First-principles data

Calculations on the reaction CH3* → CH2* + H* on Si-terminated NbSi2(10-12) with optB88-vdW//rev-vdW-DF2 (remark: not checked against measurements) yield a Δ_rE for separately adsorbed species of 0.11 eV.